Simulation summary

HfZrS2Te2 (space group P2/m), sheet, 3 layers
functional: r2SCAN+D3(BJ)
avg. NN distance r_NN: 2.654 Å
geometric thickness (center to center of the outermost atoms): 16.76 Å
average interlayer distance d: 6.497 Å

HfZrSeTe3 (space group Cm), 2D slab, 1L nanosheet
functional: r2SCAN+D3(BJ)
avg. NN distance r_NN: 2.777 Å
geometric thickness (center to center of the outermost atoms): 3.579 Å
lattice parameter a: 3.938 Å
length of lattice vector b: 6.805 Å

NbPd3Zn2(110) surface (space group P4/mmm), slab thickness = 8.0 Å
functional: r2SCAN
avg. NN distance r_NN: 2.627 Å
film thickness (nucleus to nucleus): 6.254 Å
shortest interatomic distance d_min: 2.586 Å

Ta2PdAl3(10-10) surface (space group P63/mmc), slab thickness = 13.4 Å
functional: r2SCAN
avg. NN distance r_NN: 2.607 Å
film thickness (nucleus to nucleus): 12.29 Å
shortest interatomic distance d_min: 2.402 Å

Mn2FeGa(110) surface (space group Fm-3m), slab thickness = 8.2 Å
functional: PBEsol
avg. NN distance r_NN: 2.445 Å
film thickness (nucleus to nucleus): 6.159 Å
shortest interatomic distance d_min: 2.375 Å

Mg2LaPd2(100) surface (space group I4/mmm), slab thickness = 4.1 Å
functional: r2SCAN
avg. NN distance r_NN: 2.689 Å
film thickness (nucleus to nucleus): 2.281 Å
shortest interatomic distance d_min: 2.634 Å

MgZn2S3(100) surface (space group I-4m2), slab thickness = 3.8 Å
functional: PBEsol
avg. NN distance r_NN: 2.261 Å
film thickness (nucleus to nucleus): 2.437 Å
shortest interatomic distance d_min: 2.230 Å

W5Mo(100) surface (space group C2/m), slab thickness = 14.2 Å
functional: r2SCAN
avg. NN distance r_NN: 2.684 Å
film thickness (nucleus to nucleus): 12.39 Å
shortest interatomic distance d_min: 2.594 Å

Au6Cu5(001) surface (space group Immm), slab thickness = 5.9 Å
functional: r2SCAN
avg. NN distance r_NN: 2.609 Å
film thickness (nucleus to nucleus): 4.297 Å
shortest interatomic distance d_min: 2.591 Å

Pt2GeBi(100) surface (space group Pbcm), slab thickness = 7.8 Å
functional: r2SCAN
avg. NN distance r_NN: 2.569 Å
film thickness (nucleus to nucleus): 6.207 Å
shortest interatomic distance d_min: 2.454 Å

CaPtSiGe2 (space group I4mm), (100) surface, 13.1 Å film
functional: r2SCAN
avg. NN distance r_NN: 2.563 Å
film thickness (nucleus to nucleus): 11.34 Å
shortest interatomic distance d_min: 2.324 Å

ScZrRuGa (space group P4mm), (110) surface, 6.9 Å film
functional: r2SCAN
avg. NN distance r_NN: 2.767 Å
film thickness (nucleus to nucleus): 4.919 Å
shortest interatomic distance d_min: 2.619 Å

Mg6Ir2Ag(10-10) surface (space group P-3m1), slab thickness = 7.9 Å
functional: r2SCAN
avg. NN distance r_NN: 2.615 Å
film thickness (nucleus to nucleus): 6.475 Å
shortest interatomic distance d_min: 2.564 Å

CaPtGe (space group Imm2), (100) surface, 10.8 Å film
functional: r2SCAN
avg. NN distance r_NN: 2.661 Å
film thickness (nucleus to nucleus): 8.863 Å
shortest interatomic distance d_min: 2.437 Å

Au4Cu5Zn, (100)-oriented film, around 13 Å in thickness, indices relative to the ordered structure's axes, outermost Au exchanged for Ag
functional: PBEsol
avg. NN distance r_NN: 2.577 Å
geometric thickness (center to center of the outermost atoms): 12.12 Å
minimum distance d_min from a substitution site to any atom in the rest of the slab: 2.594 Å

NbWGe4(100) surface (space group C2/m), slab thickness = 12.5 Å
functional: r2SCAN
avg. NN distance r_NN: 2.678 Å
film thickness (nucleus to nucleus): 10.91 Å
shortest interatomic distance d_min: 2.625 Å

Co3Cu, (11-20)-oriented film, roughly 7 Å in thickness, a {110} face of the cubic parent, outermost copper substituted with platinum
functional: PBEsol
avg. NN distance r_NN: 2.381 Å
geometric thickness (center to center of the outermost atoms): 6.364 Å
minimum distance d_min from a substitution site to any atom in the rest of the slab: 2.501 Å

Sc6Sb5Te (space group C2/m), (010) surface, 6.2 Å film
functional: r2SCAN
avg. NN distance r_NN: 2.878 Å
film thickness (nucleus to nucleus): 4.440 Å
shortest interatomic distance d_min: 2.806 Å

Sc4IrNi2 (space group R-3m), (0001) surface, 14.4 Å film
functional: r2SCAN
avg. NN distance r_NN: 2.678 Å
film thickness (nucleus to nucleus): 12.65 Å
shortest interatomic distance d_min: 2.650 Å

Y2SiSe (space group I41/amd), (101) surface, 10.3 Å film
functional: r2SCAN
avg. NN distance r_NN: 2.806 Å
film thickness (nucleus to nucleus): 9.327 Å
shortest interatomic distance d_min: 2.706 Å

Tl2ReCl2Br4(001) surface (space group C2/m), slab thickness = 17.7 Å
functional: HSE06
remark: not the ground state
avg. NN distance r_NN: 2.658 Å
film thickness (nucleus to nucleus): 14.98 Å
shortest interatomic distance d_min: 2.329 Å

Ba6NO3F2(010) surface (space group C2/m), slab thickness = 17.6 Å
functional: r2SCAN
avg. NN distance r_NN: 2.650 Å
film thickness (nucleus to nucleus): 15.73 Å
shortest interatomic distance d_min: 2.472 Å

Al2Se3(110) surface (space group Imm2), slab thickness = 14.5 Å
functional: HSE06
avg. NN distance r_NN: 2.336 Å
film thickness (nucleus to nucleus): 13.42 Å
shortest interatomic distance d_min: 2.271 Å

SrLaPt2As2(11-20) surface (space group P-3m1), slab thickness = 6.4 Å
functional: r2SCAN
avg. NN distance r_NN: 2.684 Å
film thickness (nucleus to nucleus): 4.597 Å
shortest interatomic distance d_min: 2.446 Å